r2SCAN+rVV10 shifted to the HSE06 gap predicts that As4 Ba9 S15 (R3m, No. 160) has a photon energy hν at the 1 per micron onset of direct absorption of 2.93 eV, a calculated offset of the absorption onset above the band gap of 0.18 eV, a photon energy hν at the 10 per micron onset of direct absorption of 3.44 eV, an absorption coefficient at 589 nm from direct transitions of 0.00 per μm and a η_max of an ideal 0.5 μm thick solar cell (direct transitions only) of 5.0 %.

r2SCAN+rVV10 shifted to the HSE06 gap gives C14H16CdN10O8 (P-1, No. 2) a photon energy hν at the 1 per micron onset of direct absorption of 4.21 eV, a calculated offset of the absorption onset above the band gap of 0.21 eV, a photon energy hν at the 10 per micron onset of direct absorption of 4.22 eV, an absorption coefficient at 589 nm from direct transitions of 0.00 per μm and a η_max of an ideal 0.5 μm thick solar cell (direct transitions only) of 0.0 %.

r2SCAN shifted to the HSE06 gap predicts that C2 Ca1 O4 (Pmna, No. 53) has a photon energy hν at the 1 per micron onset of direct absorption of 5.48 eV, a calculated offset of the absorption onset above the band gap of 0.55 eV, a photon energy hν at the 10 per micron onset of direct absorption of 6.30 eV, an absorption coefficient at 589 nm from direct transitions of 0.00 per μm and a η_max of an ideal 0.5 μm thick solar cell (direct transitions only) of 0.0 %.

r2SCAN+U+rVV10 shifted to the HSE06 gap gives Cd1 Cl6 Rb1 V1 (C2, No. 5) a photon energy hν at the 1 per micron onset of direct absorption of 3.19 eV, a calculated offset of the absorption onset above the band gap of 0.13 eV, a photon energy hν at the 10 per micron onset of direct absorption of 5.44 eV, an absorption coefficient at 589 nm from direct transitions of 0.00 per μm and a η_max of an ideal 0.5 μm thick solar cell (direct transitions only) of 0.7 %.

r2SCAN shifted to the HSE06 gap gives K1 O6 Ta1 Te1 (P-31c, No. 163) a photon energy hν at the 1 per micron onset of direct absorption of 4.81 eV, a calculated offset of the absorption onset above the band gap of 0.68 eV, a photon energy hν at the 10 per micron onset of direct absorption of 5.36 eV, an absorption coefficient at 589 nm from direct transitions of 0.00 per μm and a η_max of an ideal 0.5 μm thick solar cell (direct transitions only) of 0.0 %.

r2SCAN shifted to the HSE06 gap predicts that O5 Pa1 Rb5 (C2/c, No. 15) has a photon energy hν at the 1 per micron onset of direct absorption of 3.68 eV, a calculated offset of the absorption onset above the band gap of 0.62 eV, a photon energy hν at the 10 per micron onset of direct absorption of 5.01 eV, an absorption coefficient at 589 nm from direct transitions of 0.00 per μm and a η_max of an ideal 0.5 μm thick solar cell (direct transitions only) of 0.8 %.

r2SCAN shifted to the HSE06 gap gives Mo1 O3 (R3c, No. 161) a photon energy hν at the 1 per micron onset of direct absorption of 3.81 eV, a calculated offset of the absorption onset above the band gap of 0.12 eV, a photon energy hν at the 10 per micron onset of direct absorption of 4.44 eV, an absorption coefficient at 589 nm from direct transitions of 0.00 per μm and a η_max of an ideal 0.5 μm thick solar cell (direct transitions only) of 0.3 %.

r2SCAN+rVV10 shifted to the HSE06 gap gives Cl6 K2 Na1 Np1 (P21/c, No. 14) a photon energy hν at the 1 per micron onset of direct absorption of 4.99 eV, a calculated offset of the absorption onset above the band gap of 1.18 eV, a photon energy hν at the 10 per micron onset of direct absorption of 5.09 eV, an absorption coefficient at 589 nm from direct transitions of 0.00 per μm and a η_max of an ideal 0.5 μm thick solar cell (direct transitions only) of 0.0 %.

r2SCAN+U+rVV10 shifted to the HSE06 gap predicts that I4 Mn1 Pb1 (C2/m, No. 12) has a photon energy hν at the 1 per micron onset of direct absorption of 3.55 eV, a calculated offset of the absorption onset above the band gap of 0.31 eV, a photon energy hν at the 10 per micron onset of direct absorption of 3.79 eV, an absorption coefficient at 589 nm from direct transitions of 0.00 per μm and a η_max of an ideal 0.5 μm thick solar cell (direct transitions only) of 1.1 %.

r2SCAN+rVV10 shifted to the HSE06 gap predicts that Fr2 H3 Li1 (Cmcm, No. 63) has a photon energy hν at the 1 per micron onset of direct absorption of 3.79 eV, a calculated offset of the absorption onset above the band gap of 0.07 eV, a photon energy hν at the 10 per micron onset of direct absorption of 4.03 eV, an absorption coefficient at 589 nm from direct transitions of 0.00 per μm and a η_max of an ideal 0.5 μm thick solar cell (direct transitions only) of 0.3 %.

r2SCAN shifted to the HSE06 gap gives Am1 C1 F1 O3 (P-62m, No. 189) a photon energy hν at the 1 per micron onset of direct absorption of 3.37 eV, a calculated offset of the absorption onset above the band gap of 0.00 eV, a photon energy hν at the 10 per micron onset of direct absorption of 3.37 eV, an absorption coefficient at 589 nm from direct transitions of 0.00 per μm and a η_max of an ideal 0.5 μm thick solar cell (direct transitions only) of 1.9 %.

r2SCAN+rVV10 shifted to the HSE06 gap gives Cl2 Gd1 I1 (C2/m, No. 12) a photon energy hν at the 1 per micron onset of direct absorption of 4.62 eV, a calculated offset of the absorption onset above the band gap of 0.27 eV, a photon energy hν at the 10 per micron onset of direct absorption of 5.49 eV, an absorption coefficient at 589 nm from direct transitions of 0.00 per μm and a η_max of an ideal 0.5 μm thick solar cell (direct transitions only) of 0.0 %.

r2SCAN+U shifted to the HSE06 gap predicts that Ba1 Fe2 O8 P2 (P1, No. 1) has a photon energy hν at the 1 per micron onset of direct absorption of 3.73 eV, a calculated offset of the absorption onset above the band gap of 0.08 eV, a photon energy hν at the 10 per micron onset of direct absorption of 4.39 eV, an absorption coefficient at 589 nm from direct transitions of 0.00 per μm and a η_max of an ideal 0.5 μm thick solar cell (direct transitions only) of 0.6 %.

r2SCAN shifted to the HSE06 gap predicts that B2 Se4 Sr1 (P21/c, No. 14) has a photon energy hν at the 1 per micron onset of direct absorption of 3.27 eV, a calculated offset of the absorption onset above the band gap of 0.17 eV, a photon energy hν at the 10 per micron onset of direct absorption of 4.22 eV, an absorption coefficient at 589 nm from direct transitions of 0.00 per μm and a η_max of an ideal 0.5 μm thick solar cell (direct transitions only) of 2.2 %.

r2SCAN shifted to the HSE06 gap gives Ga1 H6 Li2 Tc1 (Cm, No. 8) a photon energy hν at the 1 per micron onset of direct absorption of 3.80 eV, a calculated offset of the absorption onset above the band gap of 0.73 eV, a photon energy hν at the 10 per micron onset of direct absorption of 3.88 eV, an absorption coefficient at 589 nm from direct transitions of 0.00 per μm and a η_max of an ideal 0.5 μm thick solar cell (direct transitions only) of 0.3 %.

r2SCAN+rVV10 shifted to the HSE06 gap predicts that F7 I1 Xe1 (I4/m, No. 87) has a photon energy hν at the 1 per micron onset of direct absorption of 5.16 eV, a calculated offset of the absorption onset above the band gap of 0.28 eV, a photon energy hν at the 10 per micron onset of direct absorption of 5.82 eV, an absorption coefficient at 589 nm from direct transitions of 0.00 per μm and a η_max of an ideal 0.5 μm thick solar cell (direct transitions only) of 0.0 %.

r2SCAN+rVV10 shifted to the HSE06 gap predicts that C17H17ClN2O (P-1, No. 2) has a photon energy hν at the 1 per micron onset of direct absorption of 3.72 eV, a calculated offset of the absorption onset above the band gap of 0.06 eV, a photon energy hν at the 10 per micron onset of direct absorption of 3.75 eV, an absorption coefficient at 589 nm from direct transitions of 0.00 per μm and a η_max of an ideal 0.5 μm thick solar cell (direct transitions only) of 0.5 %.

r2SCAN shifted to the HSE06 gap predicts that Ca1 F6 Pt1 (C2/m, No. 12) has a photon energy hν at the 1 per micron onset of direct absorption of 5.03 eV, a calculated offset of the absorption onset above the band gap of 0.17 eV, a photon energy hν at the 10 per micron onset of direct absorption of 7.46 eV, an absorption coefficient at 589 nm from direct transitions of 0.00 per μm and a η_max of an ideal 0.5 μm thick solar cell (direct transitions only) of 0.0 %.

r2SCAN+rVV10 shifted to the HSE06 gap predicts that C3H4KN9O3 (P-1) has a photon energy hν at the 1 per micron onset of direct absorption of 3.71 eV, a calculated offset of the absorption onset above the band gap of 0.07 eV, a photon energy hν at the 10 per micron onset of direct absorption of 5.07 eV, an absorption coefficient at 589 nm from direct transitions of 0.00 per μm and a η_max of an ideal 0.5 μm thick solar cell (direct transitions only) of 0.5 %.

r2SCAN shifted to the HSE06 gap gives I1 Li1 Mn1 O6 (P312, No. 149) a photon energy hν at the 1 per micron onset of direct absorption of 4.22 eV, a calculated offset of the absorption onset above the band gap of 0.26 eV, a photon energy hν at the 10 per micron onset of direct absorption of 4.41 eV, an absorption coefficient at 589 nm from direct transitions of 0.00 per μm and a η_max of an ideal 0.5 μm thick solar cell (direct transitions only) of 0.0 %.

r2SCAN shifted to the HSE06 gap predicts that Ca1 O6 V2 (C2/c, No. 15) has a photon energy hν at the 1 per micron onset of direct absorption of 4.77 eV, a calculated offset of the absorption onset above the band gap of 0.07 eV, a photon energy hν at the 10 per micron onset of direct absorption of 4.94 eV, an absorption coefficient at 589 nm from direct transitions of 0.00 per μm and a η_max of an ideal 0.5 μm thick solar cell (direct transitions only) of 0.0 %.

r2SCAN+rVV10 shifted to the HSE06 gap predicts that C9H15F3O3 (P63, No. 173) has a photon energy hν at the 1 per micron onset of direct absorption of 6.91 eV, a calculated offset of the absorption onset above the band gap of 0.45 eV, a photon energy hν at the 10 per micron onset of direct absorption of 8.60 eV, an absorption coefficient at 589 nm from direct transitions of 0.00 per μm and a η_max of an ideal 0.5 μm thick solar cell (direct transitions only) of 0.0 %.

r2SCAN+U shifted to the HSE06 gap predicts that BaNiF5 (Immm) has a photon energy hν at the 1 per micron onset of direct absorption of 4.22 eV, a calculated offset of the absorption onset above the band gap of 0.24 eV, a photon energy hν at the 10 per micron onset of direct absorption of 4.78 eV, an absorption coefficient at 589 nm from direct transitions of 0.00 per μm and a η_max of an ideal 0.5 μm thick solar cell (direct transitions only) of 0.0 %.

r2SCAN+rVV10 shifted to the HSE06 gap gives La2 Na3 Se6 Y1 (C2/m, No. 12) a photon energy hν at the 1 per micron onset of direct absorption of 3.36 eV, a calculated offset of the absorption onset above the band gap of 0.60 eV, a photon energy hν at the 10 per micron onset of direct absorption of 3.45 eV, an absorption coefficient at 589 nm from direct transitions of 0.00 per μm and a η_max of an ideal 0.5 μm thick solar cell (direct transitions only) of 1.8 %.